Calculated properties

r2SCAN run on trigonal AlMgYGe2 [No. 156] finished: ⟨V_Bader⟩(Y) = 16.5 Å³, ⟨V_Bader⟩(Mg) = 6.3 Å³, ⟨V_Bader⟩(Al) = 11.4 Å³, ⟨V_Bader⟩(Ge) = 37.3 Å³
r2SCAN run on La3Au4Sn2 [C2/m] finished: ⟨V_Bader⟩(La) = 22.5 Å³, ⟨V_Bader⟩(Au) = 27.2 Å³, ⟨V_Bader⟩(Sn) = 26.6 Å³
r2SCAN run on Hf2CrFe3 [R-3m] finished: ⟨V_Bader⟩(Hf) = 14.4 Å³, ⟨V_Bader⟩(Cr) = 13.7 Å³, ⟨V_Bader⟩(Fe) = 14.8 Å³
r²SCAN+rVV10 run on rhombohedral ZrS2 (zirconium(IV) sulfide) [No. 166] finished: ⟨V_Bader⟩(Zr) = 12.3 Å³, ⟨V_Bader⟩(S) = 29.0 Å³
r2SCAN run on tetragonal Sn (tin) [No. 87] finished: ⟨V_Bader⟩(Sn) = 28.0 Å³
r2SCAN run on hexagonal MnNbSi [No. 189] finished: ⟨V_Bader⟩(Nb) = 14.5 Å³, ⟨V_Bader⟩(Mn) = 12.1 Å³, ⟨V_Bader⟩(Si) = 16.5 Å³
r2SCAN run on tetragonal Sc4Y2Ge3O2 [No. 139] finished: ⟨V_Bader⟩(Y) = 16.8 Å³, ⟨V_Bader⟩(Sc) = 11.1 Å³, ⟨V_Bader⟩(Ge) = 34.4 Å³, ⟨V_Bader⟩(O) = 13.1 Å³
r²SCAN+rVV10 run on tetragonal Ga4MnMgSe8 [No. 81] finished: ⟨V_Bader⟩(Mg) = 6.8 Å³, ⟨V_Bader⟩(Mn) = 15.3 Å³, ⟨V_Bader⟩(Ga) = 14.5 Å³, ⟨V_Bader⟩(Se) = 33.5 Å³
r2SCAN run on orthorhombic CoB (cobalt monoboride) [No. 62] finished: ⟨V_Bader⟩(Co) = 8.7 Å³, ⟨V_Bader⟩(B) = 6.4 Å³
r²SCAN+rVV10 run on CdZnMnTe3 [Imm2] finished: ⟨V_Bader⟩(Cd) = 24.0 Å³, ⟨V_Bader⟩(Zn) = 17.2 Å³, ⟨V_Bader⟩(Mn) = 17.2 Å³, ⟨V_Bader⟩(Te) = 42.7 Å³
r2SCAN run on hexagonal BaGeO3 (barium germanate) [No. 189] finished: ⟨V_Bader⟩(Ba) = 26.8 Å³, ⟨V_Bader⟩(Ge) = 8.7 Å³, ⟨V_Bader⟩(O) = 17.7 Å³
r2SCAN run on filled β-Mn-type Pt2Mo3N finished: ⟨V_Bader⟩(Mo) = 12.5 Å³, ⟨V_Bader⟩(Pt) = 17.0 Å³, ⟨V_Bader⟩(N) = 8.8 Å³